Calculated properties

LAK predicts that interstitial O in a stack of monoclinic HfO2(010) between Mo(110) electrodes with 5.6 more O per nm² (10.1 Å from the electrode's outer plane at interface 1, in the monoclinic HfO2, 9.4×10¹³ per cm²) (remark: one site in one model; the defect moves or rebonds away from this site) has a charge state at the electrode Fermi level of -2 e, a number of electrons the electrode gains from the defect, from Bader analysis of -0.83 and a Bader charge of the O atom of -1.35 e.
LAK predicts that an O vacancy in a stack of amorphous HfO2 between TiN(001) electrodes (5.5 Å from the electrode's outer plane at interface 2, in the amorphous HfO2, at a site bonded to 3 Hf, 8.6×10¹³ per cm²) (remark: one site in one model; includes another atom's leaving its site; another charge is nearly as low) has a charge state at the electrode Fermi level of 0.00 e and a number of electrons the electrode gains from the defect, from Bader analysis of 0.01.